Calculated properties

At the r2SCAN level, CoPt2Cu4(100) (Immm) (slab thickness = 5.3 Å) shows an E_surf of 1.96 J/m2. According to PBEsol, Sc2TaNbGe2(001) (P-4m2) (slab thickness = 22.1 Å) has an E_surf of 1.15 J/m2. According to r2SCAN, Rb2PdF6(111) (Fm-3m) (slab thickness = 4.9 Å) has an E_surf of 0.13 J/m2. At the MEAM (force field) level, CoPt5(10-10) (P-62m) (slab thickness = 16.4 Å) shows an E_surf of 2.32 J/m2. According to SCAN+rVV10, AlBN2(11-20) (R3m) (slab thickness = 7.1 Å) (remark: doubtful: it includes the strain energy of another functional's geometry) has an E_surf of 1.67 J/m2. According to HSE06, NbFeIrAl(110) (F-43m) (slab thickness = 4.3 Å) (remark: doubtful: it includes the strain energy of another functional's geometry) has an E_surf of 1.89 J/m2. At the r²SCAN+SOC level, the (0001) surface of NpPd3 (P63/mmc) (7.1 Å film) (remark: doubtful: it includes the strain energy of another functional's geometry) shows an E_surf of 0.75 J/m2. According to PBEsol+D3(BJ), SrGaBi(100) (Pnma) (slab thickness = 12.5 Å) (remark: doubtful: it includes the strain energy of another functional's geometry) has an E_surf of 0.96 J/m2.